Calculated properties

We ran r2SCAN and HSE06 on cubic gadolinium nickel antimonide GdNiSb (space group F-43m, #216) and found that its ε_inf is 15.6, its ionic dielectric constant is 3.07, its refractive index (RI) is 3.95, its birefringence magnitude is 0.000, its sub-bandgap reflectance is 0.355 and its clamped-ion polarisability is 12.8 Å³ per formula unit.

We ran r2SCAN on RbLaTa2O7 (space group P4/mmm) and found that its ε_inf is 3.84, its ionic dielectric constant is 35.5, its refractive index (RI) is 1.96, its birefringence magnitude is 0.140, its sub-bandgap reflectance is 0.105 and its clamped-ion polarisability is 19.6 Å³ per formula unit.

When monoclinic C4H8Cl2NpO3 (space group C2/c, #15) is calculated with HSE06, the ε_inf is 2.82, the refractive index (RI) is 1.68, the birefringence magnitude is 0.190, the sub-bandgap reflectance is 0.064 and the clamped-ion polarisability is 19.2 Å³ per formula unit.

When AgRuF5 (space group C2/c) is calculated with r2SCAN and HSE06, the ε_inf is 2.81, the ionic dielectric constant is 2.28, the refractive index (RI) is 1.68, the birefringence magnitude is 0.118, the sub-bandgap reflectance is 0.064 and the clamped-ion polarisability is 10.1 Å³ per formula unit.

When orthorhombic MgGe2Se3 (space group Immm, #71) is calculated with r2SCAN (remark: has imaginary modes), the ε_inf is 21.8, the refractive index (RI) is 4.67, the birefringence magnitude is 1.383, the sub-bandgap reflectance is 0.419, the clamped-ion polarisability is 27.4 Å³ per formula unit and the largest ω_LO among the polar modes is 248 cm^-1.

When tetragonal NaLi3(NH2)4 (space group I-4, #82) is calculated with HSE06, the ε_inf is 2.40, the refractive index (RI) is 1.55, the birefringence magnitude is 0.008, the sub-bandgap reflectance is 0.046 and the clamped-ion polarisability is 10.8 Å³ per formula unit.

When K2Se2 (space group P-62m) is calculated with r2SCAN and r2SCAN+rVV10, the ε_inf is 3.41, the ionic dielectric constant is 2.04, the refractive index (RI) is 1.85, the birefringence magnitude is 0.381, the sub-bandgap reflectance is 0.089 and the clamped-ion polarisability is 14.4 Å³ per formula unit.

When orthorhombic tantalum vanadium oxide TaVO5 (space group Pnma, #62) is calculated with HSE06, the ε_inf is 4.01, the refractive index (RI) is 2.00, the birefringence magnitude is 0.030, the sub-bandgap reflectance is 0.111 and the clamped-ion polarisability is 13.8 Å³ per formula unit.

When triclinic C10H16CdN2O4S4 (space group P-1, #2) is calculated with r2SCAN and r2SCAN+rVV10, the ε_inf is 2.77, the ionic dielectric constant is 1.66, the refractive index (RI) is 1.67, the birefringence magnitude is 0.162, the sub-bandgap reflectance is 0.062 and the clamped-ion polarisability is 34.8 Å³ per formula unit.

When MgMnN2 (space group R-3m) is calculated with r2SCAN and HSE06, the ε_inf is 9.85, the ionic dielectric constant is 13.6, the refractive index (RI) is 3.14, the birefringence magnitude is 0.905, the sub-bandgap reflectance is 0.267 and the clamped-ion polarisability is 6.45 Å³ per formula unit.

When Sc4TiO4Se4 (space group C2/m) is calculated with r2SCAN (remark: has imaginary modes), the ε_inf is 14.5, the refractive index (RI) is 3.81, the birefringence magnitude is 2.516, the sub-bandgap reflectance is 0.342, the clamped-ion polarisability is 42.0 Å³ per formula unit and the largest ω_LO among the polar modes is 638 cm^-1.

We ran r2SCAN on tetragonal HoBi2O4Br (space group P4/mmm, #123) and found that its ε_inf is 5.35, its ionic dielectric constant is 18.0, its refractive index (RI) is 2.31, its birefringence magnitude is 0.157, its sub-bandgap reflectance is 0.157 and its clamped-ion polarisability is 19.5 Å³ per formula unit.

We ran HSE06 on LaY3O6 (space group Ia-3) and found that its ε_inf is 3.60, its refractive index (RI) is 1.90, its birefringence magnitude is 0.000, its sub-bandgap reflectance is 0.096 and its clamped-ion polarisability is 17.5 Å³ per formula unit.

When rhombohedral SrHf4(AsO4)6 (space group R-3, #148) is calculated with HSE06, the ε_inf is 2.85, the refractive index (RI) is 1.69, the birefringence magnitude is 0.004, the sub-bandgap reflectance is 0.066 and the clamped-ion polarisability is 50.3 Å³ per formula unit.

We ran r2SCAN and HSE06 on Ag(AsF6)F (space group Imma) and found that its ε_inf is 2.36, its refractive index (RI) is 1.54, its birefringence magnitude is 0.377, its sub-bandgap reflectance is 0.045, its clamped-ion polarisability is 10.3 Å³ per formula unit and its largest ω_LO among the polar modes is 774 cm^-1.

When triclinic strontium lanthanum fluoride SrLa5F17 (space group P1, #1) is calculated with HSE06, the ε_inf is 2.52, the refractive index (RI) is 1.59, the birefringence magnitude is 0.010, the sub-bandgap reflectance is 0.052 and the clamped-ion polarisability is 26.4 Å³ per formula unit.

When hexagonal strontium ruthenium oxide SrRu2O6 (space group P63/mcm, #193) is calculated with r2SCAN and HSE06, the ε_inf is 6.31, the ionic dielectric constant is 11.1, the refractive index (RI) is 2.51, the birefringence magnitude is 0.958, the sub-bandgap reflectance is 0.185 and the clamped-ion polarisability is 19.0 Å³ per formula unit.

When tetragonal Ag2BeGeO4 (space group I-4, #82) is calculated with r2SCAN, the ε_inf is 4.34, the ionic dielectric constant is 6.06, the refractive index (RI) is 2.08, the birefringence magnitude is 0.036, the sub-bandgap reflectance is 0.123 and the clamped-ion polarisability is 11.8 Å³ per formula unit.

When weberite-type Ag2MgCrF7 (space group Imma) is calculated with HSE06, the ε_inf is 2.46, the refractive index (RI) is 1.57, the birefringence magnitude is 0.011, the sub-bandgap reflectance is 0.049 and the clamped-ion polarisability is 11.2 Å³ per formula unit.

When cubic rubidium chromium fluoride Rb2CrF6 (space group Fm-3m, #225) is calculated with HSE06, the ε_inf is 2.11, the refractive index (RI) is 1.45, the birefringence magnitude is 0.000, the sub-bandgap reflectance is 0.034 and the clamped-ion polarisability is 9.86 Å³ per formula unit.

When V2O5 (Pmmn) is measured, the electronic permittivity is 4 and the refractive index is 2.42. When monoclinic vanadium oxide V2O5 (space group P21/c, #14) is calculated with r2SCAN and r2SCAN+rVV10, the ε_inf is 4.37, the ionic dielectric constant is 4.91, the refractive index (RI) is 2.09, the birefringence magnitude is 0.336, the sub-bandgap reflectance is 0.125 and the clamped-ion polarisability is 12.4 Å³ per formula unit.

We ran r2SCAN on rhombohedral magnesium aluminum tin oxide MgAl2SnO6 (space group R3, #146) and found that its ε_inf is 3.40, its ionic dielectric constant is 7.21, its refractive index (RI) is 1.84, its birefringence magnitude is 0.038, its sub-bandgap reflectance is 0.088 and its clamped-ion polarisability is 10.3 Å³ per formula unit.

When AgCo(SeO4)2 (space group C2/m) is calculated with r2SCAN+U and HSE06, the ε_inf is 4.41, the ionic dielectric constant is 4.06, the refractive index (RI) is 2.10, the birefringence magnitude is 0.325, the sub-bandgap reflectance is 0.126 and the clamped-ion polarisability is 20.2 Å³ per formula unit.

When Ca2(AsO4)Cl (space group Pbcm) is calculated with r2SCAN, the ε_inf is 3.01, the ionic dielectric constant is 6.29, the refractive index (RI) is 1.73, the birefringence magnitude is 0.022, the sub-bandgap reflectance is 0.072 and the clamped-ion polarisability is 11.8 Å³ per formula unit.